Simulation summary

IrRh₂Nb [P4/mmm, No. 123] | DFT (r2SCAN) | Nb-4d N(EF) per eV per Nb atom 0.21 | Rh-4d N(EF) per eV per Rh atom 0.44 | Ir-5d N(EF) per eV per Ir atom 0.44
Ta₆Bi₂O₁₉ [P6₃/mcm, No. 193] | DFT (r2SCAN) | Bi-6s N(EF) per eV per Bi atom 0.038 | Bi-6p N(EF) per eV per Bi atom 0.001 | Ta-5d N(EF) per eV per Ta atom 0.002 | O-2p N(EF) per eV per O atom 0.011
Pd₂Ru₂La₃Ge₄ [Immm, No. 71] | DFT (r2SCAN) | La-5d N(EF) per eV per La atom 0.69 | La-4f N(EF) per eV per La atom 0.084 | Ru-4d N(EF) per eV per Ru atom 0.51 | Pd-4d N(EF) per eV per Pd atom 0.17 | Ge-4s N(EF) per eV per Ge atom 0.025 | Ge-4p N(EF) per eV per Ge atom 0.43
Ir2CoGa [Fm-3m] | DFT (r2SCAN) | Ir-5d N(EF) per eV per Ir atom 0.55 | Co-3d N(EF) per eV per Co atom 2.97 | Ga-4s N(EF) per eV per Ga atom 0.041 | Ga-4p N(EF) per eV per Ga atom 0.099